DFT results

MoSSe (space group R3m), nanosheet, 1 monolayer / r2SCAN+D3(BJ)+SOC (remark: doubtful) / valence band maximum below the vacuum level 6.16 eV
Pb2MgS3 (space group Immm), (0 1 0) slab, d_slab = 11.5 Å / PBEsol / valence band maximum below the vacuum level 4.19 eV
VTaO5 (space group P4/n), (1 0 0) slab, d_slab = 10.2 Å / sX-LDA (remark: doubtful: the cell's symmetry or starting geometry may have kept it from a lower structure) / valence band maximum below the vacuum level 8.60 eV
KLiMgO2 (space group C2/m), (110) surface, 9.5 Å film / LDA / valence band maximum below the vacuum level 3.92 eV
SnPb4S3Se2 (space group Imm2), (1 0 0) slab, d_slab = 8.4 Å / r²SCAN / valence band maximum below the vacuum level 4.73 eV
ilmenite SnZnO3, (10-11) slab, d_slab = 13.1 Å / r2SCAN+D3(BJ)-ATM / valence band maximum below the vacuum level 7.01 eV
SrPbSe2 (space group P4/mmm), (110) surface, 12.3 Å film / vdW-DF3-opt2 / valence band maximum below the vacuum level 4.51 eV
TiHf2Mg3N6 (space group C2/m), (1 0 0) slab, d_slab = 6.6 Å / r2SCAN+D3(BJ)+SOC / valence band maximum below the vacuum level 3.97 eV
Cs3H2F (space group Immm), (0 0 1) slab, d_slab = 6.5 Å / HISS+SOC / valence band maximum below the vacuum level 3.72 eV
Ca2MgWO6 (space group P21/c), (010) surface, 5.6 Å film / PBEsol / valence band maximum below the vacuum level 5.10 eV
AlIn2PAs2 (space group I-4m2), (1 0 0) slab, d_slab = 6.2 Å / SCAN+rVV10 / valence band maximum below the vacuum level 5.31 eV
ordered Cd0.4Zn0.6Se (space group I-4m2), (1 0 0) slab, d_slab = 8.2 Å / r2SCAN+D3(BJ)-ATM / valence band maximum below the vacuum level 5.91 eV